Computed values

## initially clean cubic TaN(100) after adsorption of 10.4 F atoms per nm², removal of one surface atom as TaF(g), 0.77 nm² cell
RPBE//r²SCAN+rVV10 results
remark: not checked against measurements; an upper bound; r2SCAN+rVV10's magnetism here may be an artefact; the starting surface has a lower form
lowest-energy removal cost among the sites examined, any ligands taken off the surface: 6.11 eV

## cubic Y2O3, Al_Y-Si_Y complex, charge 0, spin 1/2, on the Y site with 6 O at a mean 2.28 Å and the Y site with 6 O at a mean 2.28 Å, about C1 symmetry, nucleus: Al with 5 O at 1.84 to 2.08 Å, part of the defect, 5.55 Å from the atom with the most spin
HSE06 results
remark: this charge is never the stable one; the isotropic part lacks core polarization
smallest-magnitude principal component of A(²⁷Al): 1.84 MHz
intermediate-magnitude principal value of the ²⁷Al hyperfine tensor: 1.87 MHz
largest-magnitude principal component of A(²⁷Al): 2.06 MHz